Calculated properties

non-crystalline In–Ga–Zn oxide with [In]:[Ga]:[Zn] = 2:3:1, Ga atom (with a share of the trapped electrons; neighbours O at 1.84, 1.88 and 1.88 Å; nearest metal In at 2.51 Å; 3.6 Å from the defect) at interstitial H (charge -1; as a hydroxyl; nearest metals Zn at 2.3 Å, Zn at 2.4 Å, In at 2.6 Å, Ga at 2.6 Å and Ga at 2.7 Å) / r2SCAN ΔSCF (remark: not checked against measurements; a learned potential made the glass; metals trap two of the electrons, and in HSE06 such forms are almost never as stable as charge +1; includes a lasting rearrangement of the glass; without the cell's charged background, about 0.2 eV higher per unit of positive charge) / core-level Ga 2p binding-energy shift (relative to its element's mean in the defect-free film): -0.73 eV